When Ba$_{7}$Sr$_{8}$VO$_{16}$ (R-3m) is calculated with r2SCAN0, the cell volume per atom is 18.2 Å3/atom.